Simulation summary

DFT-r2SCAN gives the substitutional Ru-Cl pair (both on Cu sites) in copper (Cu) in Fm3̄m (108-site supercell, 3.86 Å apart, on lattice sites 3.57 Å apart, sharing 4 host neighbours) a change in the relaxation volume on pairing of 0.2 Å³, a largest displacement of a host atom of 0.11 Å, a Bader charge of Ru of -0.28 e, a shortest Ru-Cu distance of 2.55 Å, a displacement of Ru off the lattice site of 0.03 Å and a Bader charge of Cl of -0.60 e.